Simulation summary

Formula & Symmetry & System & Method & Mean density of states in a window of roughly ±0.2 eV centred on E_F [states/eV per atom] \\
\hline
monoclinic Zr4TiC5(100) surface & C2/m, No. 12 & slab thickness = 4.7 Å & PBE & 0.971 \\